Calculated properties

## Ni2Si (Pnma), off-center C on Ni's site, the 4c Ni site whose nearest neighbor is Si at 2.29 Å
r²SCAN + defect scattering theory results
remark: not checked against measurements
Tr(Δρ_0)/(3c) (c → 0): 33.6 μΩ cm per at.%
dilute-limit defect resistivity per at.% for current along a: 30.4 μΩ cm per at.%
Δρ_0,b/c in the dilute limit: 31.7 μΩ cm per at.%
c-axis residual resistivity per atomic percent in the dilute limit: 38.7 μΩ cm per at.%

## amorphous SiO2 with 4.1 OH per nm², reaction O-[C4H12NSi]* + MoCl5 → O-MoCl4* + [C4H12NSi]Cl at a full inhibitor layer of bis(dimethylamino)dimethylsilane (bound by SiMe2(NMe2)2 + H* → SiC4H12N* + C2H7N; 2.1 per nm²), less one molecule per cell,, 1.45 nm² cell
optB88-vdW//r²SCAN+rVV10 results
remark: not checked against measurements; one patch of a glass that a learned potential made; the reference layer relaxed to a lower form; the slab has a lower form
transition-state energy relative to the separated reactants: 1.24 eV
activation barrier relative to the adsorbed state: 2.10 eV
energy of the adsorbed products relative to the separated reactants: -0.50 eV
reaction energy from the separated reactants to the separated products: 0.19 eV

## SiOₓ (amorphous, x = 1.5, cell formula Si44O66), reaction Si-Si + H2O → Si-OH + H-Si of one molecule with one Si-Si bond, at a 2.31 Å bond chosen as representative, where the Si under attack is bound to 1 O and 3 Si and the departing Si to 3 O and 1 Si, the latter's back bonds at 105°, 111° and 116° to the bond
PBE0-D3(BJ) on r²SCAN+rVV10 geometries results
remark: not checked against measurements; the glass is a bond-switching model
ΔE(free molecule + empty glass → pre-reaction complex): -0.55 eV

## Al3Sc (Pm-3m), Pd on Al's site at the antiphase boundary on (111), with a shift of 1/2[1-10]
PBEsol on rescaled r²SCAN geometries (VASP) results
remark: not checked against measurements
segregation energy at the site closest to the fault plane (negative = bound): 0.241 eV
ΔE_seg (most favorable site near the fault, negative = segregation favored): 0.134 eV